First-principles data

[TASK] near-interfacial N-on-O defect (H added) in Al2O3 (amorphous) on In2O3(001) (bixbyite), in bixbyite In2O3, 2.5 Å from interface 1 (remark: one site in one model; a metastable level in HSE06; the passivant doesn't stay bonded at the defect; the same calculation in HSE06 missed its lab check): transition level above valence band of bixbyite In2O3 (+4/+3) = 0.84 eV, transition level above valence band of bixbyite In2O3 (+3/+2) = 0.68 eV